First-principles data

MnCoZn₂ [I4/mmm], (100) face, slab thickness = 3.6 Å / DFT (PBEsol) / workfunction: 4.3 eV
Sc₂Pt₂In [P4/mbm], neutral indium-on-scandium antisite defect, 30-atom supercell / HISS / mean density of states in a window of roughly ±0.4 eV centred on E_F: 0.435 states/eV per atom
TaW₂Mo [Immm] / PET-OMat-S (machine-learned potential) / K_0: 261 GPa
Ca₃Ag₂F₈ [P2/m], (100) face, slab thickness = 20.0 Å / PET-MAD-S 1.6 (machine-learned potential) / surface energy σ: 0.4 J/m2
InGa₇Te₂Se₆ [P3m1], neutral indium interstitial, 48-atom supercell / r2SCAN+D3(BJ) / largest host-atom relaxation distance: 0.423 Å
Mg₃IrCu [Cmcm], (001) face, slab thickness = 8.9 Å / hybrid DFT (HSE06) / workfunction: 3.8 eV
Pd2Te3 [P-3m1], (10-10) surface, 14.2 Å film / hybrid DFT (HSE06) / mean density of states in a window of roughly ±0.2 eV centred on E_F: 0.228 states/eV per atom
Cd₂SeTe [Pmn2₁], (010) face, slab thickness = 8.9 Å / BLYP / IP: 5.2 eV
Pt₅Ni₄Cu [P4/mmm] / EAM (force field) / Voigt–Reuss–Hill shear modulus: 56.50 GPa / isotropic Young's modulus in the Voigt–Reuss–Hill (VRH) scheme: 155.6 GPa / elastic modulus C11: 297.5 GPa / elastic modulus C12: 151.1 GPa / elastic modulus C13: 191.9 GPa / elastic modulus C33: 235.7 GPa
Au₃Cu₇ [C2/m] / r2SCAN+SOC (remark: doubtful: it includes the strain energy of another functional's geometry) / formation energy from the elements: 0.0 eV atom⁻¹
Co₃Al₄ [R3̄m], (101̄1) face, slab thickness = 3.4 Å / hybrid DFT (HSE06) / magnetic moment: 0.6 μB per atom
In₆Al₂Sb₅PAs₂ [Imm2] / DFT (r2SCAN) / mass density: 5.178 g/cm3 / average nearest-neighbour interatomic distance: 2.626 Å / lattice parameter a: 8.836 Å / lattice constant b: 8.873 Å / lattice parameter c: 12.54 Å / mean interatomic distance between phosphorus and its 4 nearest neighbouring atoms: 2.575 Å
tetragonal iron disilicide, (110) face, slab thickness = 11.4 Å / DFT (r2SCAN) / surface energy σ: 1.8 J/m2
Mg₂FeGa₃ [P6₃/mmc], neutral gallium-on-iron antisite defect, 36 atoms per supercell, pure elements as reference / DFT (r2SCAN) / ΔE_f: 0.1 eV
Zr₈ZnN₄ [P1̄] / DFT (r2SCAN) / lattice parameter a: 3.292 Å / lattice constant b: 8.165 Å / lattice parameter c: 8.165 Å
Cd4S3Se [Pm], neutral Cd vacancy (site 2 of 4), 32-atom cell, from the pure elements / optB88-vdW (remark: doubtful: it includes the strain energy of another functional's geometry) / ΔE_f: 3.8 eV